Simulation summary

The reaction B-O + HBr → B-Br + H-O of one molecule with one B-O bond in BPSG oxide with atomic ratios B/Si = 3/14 and P/Si = 2/14 (simulation cell Si₂₈B₆P₄O₇₅) (lowest found in a search over such bonds) was studied in PBE0-D3(BJ) on r2SCAN+rVV10 geometries (remark: barely checked against measurements; the glass is a bond-switching model; probably about 0.2 eV too low, to judge by coupled cluster on molecules; the attacked bond doesn't fully break), where its transition-state energy (relative to the free gas and the empty glass) equals 0.69 eV.

An N atom (bonded to N) of intact adsorbed N2 on pristine (001) facet of m-HfO₂ (coverage 0.95 per nm²) was studied in HSE06 ΔSCF on r2SCAN+rVV10 geometries (remark: its lab check passed, but had no case like this; the surface is metastable, as it has a lower form; less sure, as electrons probably drifted into a level that the hole pulls down), where its core-level N 1s binding energy (from the vacuum level of the adsorbate-free surface, calibrated to one measured line) equals 408.42 eV.